DFT results

Formula  Symmetry  System  Theory  Result
Fe2Pd3Ni3  Pmmm  neutral point defect O_i, cell size N_atoms = 32  WC  D(E) averaged from about 0.4 eV below to about 0.4 eV above EF 0.928 states/eV per atom; spin polarisation in the vicinity of the Fermi level -57.91 %; total magnetization of the cell 36.83 μB; highest spin magnetic moment among all atomic sites 3.014 μB
Cu2ZrSSeTe  P-1  neutral point defect Cu_S, cell size N_atoms = 24  r2SCAN+rVV10  total magnetization of the cell 1 μB; highest spin magnetic moment among all atomic sites 0.178 μB
IrAl2  P-62m  (10-10) surface, 12.3 Å thick film  DFT (PBEsol)  calculated band gap Eg 0.00 eV
Ti2WCuAl8  Amm2  point defect Hg_Al (next to 6 Al, 2 Cu, 2 Ti and 2 W), 1 in every 24 substituted  hybrid DFT (HSE06)  D(E) averaged from about 0.4 eV below to about 0.4 eV above EF 0.299 states/eV per atom